DFT results

Q: What does DFT (PBE) give for Mn3CoNi3Sn in Pmm2?
A: The maximum local magnetic moment is 3.54 μB, the magnetization is 1.52 T, the absolute spin polarisation at the Fermi level is 21 % and the energy gain of the FM state over the most stable alternative spin configuration is 2 meV per magnetic atom.

Task: estimate the r2SCAN meta-GGA result for Nb₅CoAuGa in Fmmm.
Answer: heat of formation -0.19 eV/atom